EtOH adsorbed on hydroxylated wurtzite ZnO(0001), with 5.6 bridging OH per nm², coverage 0.92 per nm², reacted: split into C2H5O (on Zn) and H (on O), 1 O-H bond opened; HSE06-D3//r2SCAN+rVV10 (remark: not checked against measurements; the slab has an unscreened polarization field; other products may be lower); reactive adsorption energy from the gas (negative if exothermic) -1.41 eV
atomic F adsorbed on α-cristobalite SiO2(101) with 4.9 OCH3 per nm², coverage 0.61 per nm², reacted: HF (with H from the surface, unbound); RPBE-D3//r2SCAN+rVV10 (remark: not checked against measurements; other products may be lower); reactive adsorption energy from the gas (negative if exothermic) -2.09 eV
HCOOH/m-ZrO2(-111) (clean surface), coverage 0.75 per nm², reacted: split into CHO2 (on Zr) and H (on O), 1 O-H bond opened; ωB97M-V//r2SCAN+rVV10 (remark: other products may be lower); reactive adsorption energy from the gas (negative if exothermic) -2.84 eV
AlMe2Cl adsorbed on GaN(0001), with three Cl for every four top Ga atoms, coverage 0.95 per nm², reacted: split into AlCH3Cl2 (with Cl from the surface, unbound) and CH3 (on Ga), 1 Al-C bond opened; r2SCAN+rVV10 (remark: not checked against measurements; the slab has an unscreened polarization field; counts from the monomer, though the vapour can be largely dimers; other products may be lower); reactive adsorption energy from the gas (negative if exothermic) -0.90 eV
adsorbed W(CO)6 on β-Si3N4(0001) with surface densities of 6.0 nm⁻² NH2 and 6.0 nm⁻² NH, coverage 0.67 per nm², reacted: WC6H2NO6 (with NH2 from the surface, on Si); HSE06-D3//r2SCAN+rVV10 (remark: not checked against measurements; other products may be lower); reactive adsorption energy from the gas (negative if exothermic) -0.59 eV
AlMe3 adsorbed on Si(111) with one Cl on each top Si atom, coverage 0.87 per nm², reacted: split into AlC2H6Cl (with Cl from the surface, unbound) and CH3 (on Si), 1 Al-C bond opened; HSE06-D3//r2SCAN+rVV10 (remark: not checked against measurements; counts from the monomer, though the vapour can be largely dimers; other products may be lower); reactive adsorption energy from the gas (negative if exothermic) -1.50 eV
acetylacetone (enol) adsorbed on TiN(111), with a full layer of O in the places of the next N, coverage 1.08 per nm², reacted: split into C5H7O2 (on Ti) and H (on O), 1 O-H bond opened; r2SCAN+rVV10 (remark: not checked against measurements; an idealized termination; other products may be lower); reactive adsorption energy from the gas (negative if exothermic) -1.61 eV
CH3COOH adsorbed on bare W(110), coverage 0.88 per nm², reacted: split into C2H4O (on W) and O (on W), 1 C-O bond opened; r2SCAN+rVV10 (remark: this method missed its lab check; other products may be lower); reactive adsorption energy from the gas (negative if exothermic) -3.25 eV
adsorbed Br2 on bare Mo(110), coverage 0.89 per nm², reacted: split into 2 × Br (on Mo), 1 Br-Br bond opened; r2SCAN+rVV10 (remark: this method missed its lab check); reactive adsorption energy from the gas (negative if exothermic) -6.13 eV
tricarbonyl(1,3-cyclohexadiene)ruthenium adsorbed on bare Cu(111), coverage 1.14 per nm², reacted: split into RuC8H8O2 (on Cu) and CO (on Cu), 1 Ru-C bond opened; r2SCAN+rVV10 (remark: this method missed its lab check; other products may be lower); reactive adsorption energy from the gas (negative if exothermic) -1.91 eV
SiMe2(NMe2)2 adsorbed on bare Ti(0001), coverage 0.84 per nm², reacted: split into SiC4H10N (on Ti), 2 × H (on Ti) and C2H6N (on Ti), 1 Si-N and 2 C-H bonds opened; rev-vdW-DF2 (remark: the same calculation in r2SCAN+rVV10 missed its lab check; the program warned about an electronic state; other products may be lower); reactive adsorption energy from the gas (negative if exothermic) -4.45 eV
CO2(ads) on a-InGaZnO4, OH site density 6.9 /nm², coverage 0.86 per nm², reacted: CHO3 (with OH from the surface, on In and Zn); HSE06-D3//r2SCAN+rVV10 (remark: not checked against measurements; one small patch, and a learned potential made the glass; the surface is metastable, as it has a lower form; other products may be lower); reactive adsorption energy from the gas (negative if exothermic) -1.07 eV
HBr on the bare (101) surface of anatase TiO2, coverage 0.86 per nm², reacted: split into Br (on Ti) and H (on O), 1 Br-H bond opened; HSE06-D3//r2SCAN+rVV10 (remark: not checked against measurements; other products may be lower); reactive adsorption energy from the gas (negative if exothermic) -1.19 eV
hydroxylated α-Al2O3(0001) (15.3 bridging OH per nm²) with adsorbed CH2, coverage 0.73 per nm², reacted: CH3 (with H from the surface, on O); ωB97M-V//r2SCAN+rVV10 (remark: not checked against measurements; other products may be lower); reactive adsorption energy from the gas (negative if exothermic) -4.09 eV
H2 adsorbed on the clean AlN(10-10) surface, coverage 1.08 per nm², reacted: split into H (on N) and H (on Al), 1 H-H bond opened; rev-vdW-DF2//r2SCAN+rVV10 (remark: not checked against measurements; other products may be lower); reactive adsorption energy from the gas (negative if exothermic) -1.25 eV
SiH2I2 adsorbed on the clean β-Ga2O3(010) surface, coverage 0.73 per nm², reacted: split into SiH2 (on O) and 2 × I (on Ga), 2 I-Si bonds opened; r2SCAN+rVV10 (remark: not checked against measurements; the surface is metastable, as it has a lower form; other products may be lower); reactive adsorption energy from the gas (negative if exothermic) -5.10 eV
adsorption structure of Cl2 on unterminated cubic TaN(100), distorted, coverage 0.65 per nm², reacted: split into 2 × Cl (on Ta), 1 Cl-Cl bond opened; RPBE (remark: the same calculation in r2SCAN+rVV10 missed its lab check; the thin slab distorts; the surface is metastable, as it has a lower form); reactive adsorption energy from the gas (negative if exothermic) -5.24 eV
WCl5 adsorbed on hydroxylated m-HfO2(-111), 2.3 terminal + 2.3 bridging OH nm⁻², coverage 0.76 per nm², reacted: split into WCl4 (on Hf and O) and Cl (on Hf), 1 W-Cl bond opened; r2SCAN+rVV10 (remark: not checked against measurements; other products may be lower); reactive adsorption energy from the gas (negative if exothermic) -3.62 eV
XeF2 on H-covered Ru(0001) (θ_H = 1 ML, fcc hollows), coverage 0.99 per nm², reacted: split into Xe (unbound), F (on Ru) and HF (with H from the surface, unbound), 2 Xe-F bonds opened; vdW-DF2 (remark: not checked against measurements; other products may be lower); reactive adsorption energy from the gas (negative if exothermic) -4.15 eV
acetic acid adsorbed on bare NiSi(010), in the setting Pnma, whose b is the shortest axis, coverage 0.89 per nm², reacted: split into C2H3O (on Ni and Si) and OH (on Si), 1 C-O bond opened; vdW-DF2 (remark: not checked against measurements; the thin slab distorts; the surface is metastable, as it has a lower form; other products may be lower); reactive adsorption energy from the gas (negative if exothermic) -2.12 eV
HBr adsorbed on the clean NiAl(110) surface, coverage 1.08 per nm², reacted: split into Br (on Al and Ni) and H (on Ni), 1 Br-H bond opened; r2SCAN+rVV10 (remark: this method missed its lab check; other products may be lower); reactive adsorption energy from the gas (negative if exothermic) -1.84 eV
Hf(NMe2)4 adsorbed on Ge(100)-(2×1), with one OH and one H on each dimer, and every OH on the same side of the row, coverage 0.78 per nm², reacted: HfC8H26N4O (with H2O from the surface, on Ge and O); r2SCAN+rVV10 (remark: not checked against measurements; other products may be lower); reactive adsorption energy from the gas (negative if exothermic) -2.71 eV
N2O adsorbed on 4H-SiC(0001), with one H on each top Si atom, coverage 1.02 per nm², reacted: split into N2 (unbound) and OH (with H from the surface, on Si), 1 N-O bond opened; RPBE-D3//r2SCAN+rVV10 (remark: not checked against measurements; other products may be lower); reactive adsorption energy from the gas (negative if exothermic) -3.64 eV
CF2 adsorbed on fluorinated rutile SnO2(110), with 4.7 terminal F and 4.7 bridging F per nm², coverage 0.78 per nm², reacted: CF4 (with F2 from the surface, unbound); r2SCAN+rVV10 (remark: not checked against measurements; electrons probably enter the slab's conduction band, so it's sensitive to the cell and method; depends on the slab's thickness; other products may be lower); reactive adsorption energy from the gas (negative if exothermic) -0.96 eV
GeH4 adsorbed on bare Ir(111), coverage 0.98 per nm², reacted: split into GeH (on Ir) and 3 × H (on Ir), 3 Ge-H bonds opened; rev-vdW-DF2 (remark: the same calculation in r2SCAN+rVV10 missed its lab check); reactive adsorption energy from the gas (negative if exothermic) -3.11 eV
TiCl4 adsorbed on bare bixbyite Y2O3(111), coverage 0.52 per nm², reacted: split into TiCl3 (on O) and Cl (on Y), 1 Ti-Cl bond opened; r2SCAN+rVV10 (remark: not checked against measurements; other products may be lower); reactive adsorption energy from the gas (negative if exothermic) -3.84 eV
TMIn precursor adsorbed on a bare (110)-oriented GaAs substrate, coverage 0.74 per nm², reacted: split into InC2H6 (on As) and CH3 (on Ga), 1 In-C bond opened; RPBE-D3//r2SCAN+rVV10 (remark: the same calculation in r2SCAN+rVV10 missed its lab check; other products may be lower); reactive adsorption energy from the gas (negative if exothermic) -1.49 eV
adsorbed SF6 on bare Co(0001), coverage 1.19 per nm², reacted: split into SF4 (on Co) and 2 × F (on Co), 2 S-F bonds opened; rev-vdW-DF2 (remark: the same calculation in r2SCAN+rVV10 missed its lab check; other products may be lower); reactive adsorption energy from the gas (negative if exothermic) -2.72 eV